Calculated properties

Within DFT-r2SCAN, a neutral Fe vacancy defect (Vac$_{\mathrm{Fe}}$) in cubic FePdSb$_6$ in Pn$\bar{3}$, No. 201 is found to have a change in net magnetic moment per vacancy of 0.00 μ_B.